DFT results

crystal & system & theory & remark & result \\
\hline
the reaction CHCCHCHCO* → CHCCHCHC* + O* on Ir(100) & - & harmonic transition-state theory on r2SCAN+rVV10//rev-vdW-DF2 & the same calculation in rev-vdW-DF2 missed its lab check on barriers & log10 of the forward rate constant in s⁻¹ at 200 °C 4.2; log10 of the forward rate constant in s⁻¹ at 300 °C 5.7; log10 of the forward rate constant in s⁻¹ at 400 °C 6.7; log10 k_b (s⁻¹ per site, unit coverages) at 300 °C 5.8 \\
the reaction Rh(CH2CHCHCH2)(Cp)* → Rh(CH2CHCCH2)(Cp)* + H* on Rh(211) precovered with 7.3 CO per nm² & 1.78 nm² cell & harmonic transition-state theory on rev-vdW-DF2 & this method missed its lab check on clean surfaces' barriers; may be too fast, as any rise to the separated fragments isn't counted & log10 of the forward rate constant in s⁻¹ at 200 °C 5.6; log10 of the forward rate constant in s⁻¹ at 300 °C 6.8; log10 of the forward rate constant in s⁻¹ at 400 °C 7.8; log10 of the unblocked reaction probability per gas-surface encounter at 300 °C (no blocking by the layer) 0.0 \\
Ru(C2H5)Cp(CO)2* → Ru(CH3CH)Cp(CO)2* + H* on Ru(10-15) precovered with 4.1 C2H5 per nm² & in-plane cell area 1.69 nm² & harmonic transition-state theory on r2SCAN+rVV10//rev-vdW-DF2 & the same calculation in rev-vdW-DF2 missed its lab check on clean surfaces' barriers; may be too fast, as any rise to the separated fragments isn't counted & log10 of the forward rate constant in s⁻¹ at 200 °C 13.0; log10 of the forward rate constant in s⁻¹ at 300 °C 13.1; log10 of the forward rate constant in s⁻¹ at 400 °C 13.1 \\
MoO2I2(ads) → MoO2I(ads) + I(ads) on Mo(110) at a C2H5 precoverage of 3.6 nm⁻² & in-plane cell area 1.12 nm² & harmonic transition-state theory on r2SCAN+rVV10//rev-vdW-DF2 & the same calculation in rev-vdW-DF2 missed its lab check on clean surfaces' barriers; the layer rearranges into a higher form than its reference, and a lower one may exist; no saddle, as the path falls straight to the products; may be too fast, as any rise to the separated fragments isn't counted & log10 of the forward rate constant in s⁻¹ at 200 °C 11.7; log10 of the forward rate constant in s⁻¹ at 300 °C 11.9; log10 of the forward rate constant in s⁻¹ at 400 °C 12.0; log10 of the unblocked reaction probability per gas-surface encounter at 300 °C (no blocking by the layer) 0.0 \\